Crystal & Space group & System & Theory & Result \\
\hline
Ni$_{2}$Ga$_{2}$Al & No. 164 & (0001) biaxial strain, ε$_{∥}$ = +1%, ε$_{⊥}$ = 0 & PET-OMAD-S (machine-learned potential) & E$_{strained}$ − E$_{unstrained}$ 2.525 meV atom⁻¹; average in-plane stress (tensile positive) 2.929 GPa \\
ScGaN$_{2}$ & No. 166 & uniaxial strain ∥ [11$\bar{2}$0]: +0.8% & MACE-MPA-0 (machine-learned potential) & E$_{strained}$ − E$_{unstrained}$ 0.508 meV atom⁻¹; longitudinal stress in uniaxial tension (+) or compression (−) 1.900 GPa \\
AuIn$_{3}$As$_{2}$Te$_{2}$ & No. 115 & +6.75% shear deformation between [110] and [001] & r²SCAN & E$_{strained}$ − E$_{unstrained}$ 12.01 meV atom⁻¹; shear stress component 1.853 GPa \\
Cd$_{3}$HgSTe$_{3}$ & No. 156 & uniaxial strain ∥ [11$\bar{2}$0]: -1.5% & LDA & E$_{strained}$ − E$_{unstrained}$ 0.828 meV atom⁻¹; longitudinal stress in uniaxial tension (+) or compression (−) -0.589 GPa \\
NaCaLaF$_{6}$ & No. 143 & -3% (0001) biaxial strain & r²SCAN & E$_{strained}$ − E$_{unstrained}$ 9.840 meV atom⁻¹; average in-plane stress (tensile positive) -4.060 GPa \\
Mg$_{2}$ZnO$_{3}$ & No. 139 & uniaxial strain ∥ [110]: +1.2% & PET-MAD-S 1.6 (machine-learned potential) & E$_{strained}$ − E$_{unstrained}$ 0.940 meV atom⁻¹; longitudinal stress in uniaxial tension (+) or compression (−) 2.606 GPa \\
In$_{4}$Se$_{3}$S & No. 160 & +1% axial strain along [11$\bar{2}$0] at fixed cross-section & rVV10 & E$_{strained}$ − E$_{unstrained}$ 0.574 meV atom⁻¹; longitudinal stress in uniaxial tension (+) or compression (−) 0.613 GPa \\
MgLi$_{2}$SiTe$_{4}$ & No. 121 & uniaxial strain ∥ [100]: -2% & GGA-PBEsol & E$_{strained}$ − E$_{unstrained}$ 0.701 meV atom⁻¹; longitudinal stress in uniaxial tension (+) or compression (−) -0.368 GPa \\
BaMgBiF & No. 129 & -1% (001) biaxial strain & PET-MAD-S 1.6 (machine-learned potential) & E$_{strained}$ − E$_{unstrained}$ 1.066 meV atom⁻¹; average in-plane stress (tensile positive) -0.645 GPa \\
Ga3AlP2As2 & R3m & +3% biaxial strain in the (11-20) plane, other dimensions held & PET-MAD-S 1.6 (machine-learned potential) & E$_{strained}$ − E$_{unstrained}$ 20.05 meV atom⁻¹; average in-plane stress (tensile positive) 4.677 GPa \\
Zn$_{6}$S$_{3}$Se$_{2}$Te & No. 156 & -0.75% (0001) biaxial strain & Stillinger-Weber (force field) & E$_{strained}$ − E$_{unstrained}$ 1.404 meV atom⁻¹; average in-plane stress (tensile positive) -1.335 GPa \\
wurtzite CdSe & No. 186 & uniaxial strain ∥ [11$\bar{2}$0]: +0.75% & r²SCAN & E$_{strained}$ − E$_{unstrained}$ 0.213 meV atom⁻¹; longitudinal stress in uniaxial tension (+) or compression (−) 0.314 GPa \\